Q: What does PBE0-1/3 give for Mg2HgZnSe3S in Cm (at 1.5 GPa)?
A: The calculated energy gap is 3.49 eV.